Calculated properties

According to RPBE at r2SCAN's lattice, a B–vacancy defect pair (BSi–VC) in beta-silicon carbide (3C polytype, charge +1, C3v symmetry) has a mean B–C distance (defect B to 3 C neighbours) of 1.633 angstrom.